DFT results

Al3InO6 [C2/m]
functional: HSE06
average bond length from Al to its 5 closest atoms: 1.892 Å
average bond length from In to its 5 closest atoms: 2.171 Å

Cd6ZnS4Se3 [R3m], neutral vacant Se site (VSe) (site 3 of 3), 42-atom cell
functional: rVV10
calculated max. energy gap near E_F: 0.613 eV
calculated HOMO-LUMO gap: 0.613 eV

Ba2BiNbO6 [I4/m], neutral vacant O site (VO) (4-fold site), 40-atom cell, from the pure elements
functional: optB86b-vdW
remark: doubtful: it includes the strain energy of another functional's geometry
energy of formation: 4.41 eV

TaW3S2Se6 [Pmm2], Cl-for-Se substitution (ClSe) (site 1 of 3), 1 in 12
functional: rVV10
density of states N(E) averaged over approximately E_F ± 0.4 eV: 0.295 states/eV per atom

Zr3NbPd2, film, in (110) orientation,, about 10 Å thick ({110} on the underlying cubic axes)
functional: HSE06
E_vac − E_F: 3.93 eV

NbW3S8 [Pm], two-dimensional (2D) nanosheet, 1 layer
functional: rev-vdW-DF2
E_vac − E_F: 5.81 eV

MgCdIn4O8 [R3m], neutral vacant O site (VO) (next to 3 In and 1 Mg), 28-atom cell, from the pure elements
functional: PBEsol
energy of formation: 4.31 eV

TiTaW2 [F-43m], (110) face, 4.5 Å film
functional: r2SCAN
mean nearest-neighbour distance: 2.590 Å
extent of the slab's atomic coordinates along the surface normal: 2.457 Å
shortest interatomic distance d_min: 2.537 Å

MgScSe2 [P-3m1], neutral vacant Se site (VSe) (next to 6 Mg), 36-atom cell, from the pure elements
functional: PET-OMAD-S (machine-learned potential)
energy of formation: 3.86 eV

Fe2TlSe2 [I4/mmm], (100) face, 7.2 Å film
functional: PBEsol
surface energy: 0.70 J/m^2

Ba2AuZn3 [Fmmm], Cd-for-Au substitution (CdAu), 1 in 4
functional: HSE06
substitution energy E_sub: 0.83 eV

YScSi [I4/mmm], (001) face, 7.6 Å film
functional: AM05
density of states N(E) averaged over approximately E_F ± 0.2 eV: 1.486 states/eV per atom

Pt2Si [I4/mmm], Pb-for-Si substitution (PbSi), 1 in 8
functional: HSE06
density of states N(E) averaged over approximately E_F ± 0.4 eV: 0.220 states/eV per atom

Sr2Ga3 [Fdd2], (100) face, 13.0 Å film
functional: SG4
E_vac − E_F: 2.47 eV

Ga3BP4 [P-4m2], Si-for-Ga substitution (SiGa) (site 2 of 2), 1 in 12
functional: optB88-vdW
calculated max. energy gap near E_F: 0.876 eV
calculated HOMO-LUMO gap: 0.000 eV

SbSeCl [P63mc], sheet, 2 layers
functional: HSE06+D3
mean nearest-neighbour distance: 2.790 Å
vertical height h between the lowest and highest atoms: 9.582 Å
average interlayer spacing: 6.374 Å

CaAg2GeS4 [I222], (100) face, 16.9 Å film
functional: PBEsol
calculated lowest direct band-gap energy E_dir: 0.505 eV

Ca2Rh6B [Fm-3m], (111) face, 9.3 Å film
functional: r²SCAN+rVV10
surface energy: 1.87 J/m^2

Mg2AgGeTe4 [I-42m]
functional: r2SCAN
unit cell dimension a: 6.513 Å
c-axis lattice parameter: 12.57 Å

Nb3Mn8Ir [P3m1], neutral Nb-on-Mn antisite defect (NbMn) (site 1 of 4), 36-atom cell, from the pure elements
functional: r²SCAN+rVV10
energy of formation: 0.97 eV

kesterite-type Cu2ZnSnSe4, Ga-for-Cu substitution (GaCu) (site 1 of 2), 1 in 8
functional: AM05
remark: doubtful: it includes the strain energy of another functional's geometry
substitution energy E_sub: 0.38 eV

SrB2C2 [I4/mcm]
functional: AM05
remark: doubtful: the gap is so narrow that the bands may be inverted
CBM effective mass: 0.78 m₀

CsAcS2 [R3m], (11-20) face, 8.8 Å film
functional: PBEsol
IP: 4.08 eV

Sc5ZrN6 [C2/m], (010) face, 14.3 Å film
functional: HSE06
E_vac − E_F: 1.99 eV